Crystal; Symmetry; System; Functional; Result
double perovskite NaLaFeWO6; -; -; hybrid DFT (HSE06); "near-Fermi-level density of states (DOS, window half-width ≈ 0.4 eV) 0.000 states/eV per atom; largest single-site spin moment (m_max) 3.576 Bohr magnetons"
CoIn8; P31m; lead substituting for indium (next to 9 In), site fraction 1/24; DFT (r2SCAN); near-Fermi-level density of states (DOS, window half-width ≈ 0.4 eV) 0.456 states/eV per atom
Sc4PdNi2Ag; R-3m; neutral vacancy on the nickel sublattice, simulation box of 32 atoms; DFT (r2SCAN); near-Fermi-level density of states (DOS, window half-width ≈ 0.4 eV) 0.700 states/eV per atom
CrCo2GaC; P4/mmm; neutral Ga vacancy, 30-atom cell; hybrid DFT (HSE06); "near-Fermi-level density of states (DOS, window half-width ≈ 0.4 eV) 0.215 states/eV per atom; degree of spin polarisation around EF 25.84 %; net spin magnetic moment per cell 31.67 Bohr magnetons; largest single-site spin moment (m_max) 2.428 Bohr magnetons"
Si4C3Sn; R3m; neutral vacancy on the tin sublattice, simulation box of 32 atoms; DFT (PBEsol); near-Fermi-level density of states (DOS, window half-width ≈ 0.4 eV) 0.184 states/eV per atom
TiCo4Al3; I4/mmm; neutral cobalt-on-aluminum antisite (site 2 of 2), simulation box of 32 atoms; DFT (r2SCAN); "near-Fermi-level density of states (DOS, window half-width ≈ 0.4 eV) 0.406 states/eV per atom; degree of spin polarisation around EF 48.70 %; net spin magnetic moment per cell 10.48 Bohr magnetons; largest single-site spin moment (m_max) 2.161 Bohr magnetons"
Ta3Ru4Al; P4/mmm; -; DFT (r2SCAN); near-Fermi-level density of states (DOS, window half-width ≈ 0.4 eV) 0.529 states/eV per atom
Mo3Al2C; P4132; -; hybrid DFT (HSE06); near-Fermi-level density of states (DOS, window half-width ≈ 0.4 eV) 0.486 states/eV per atom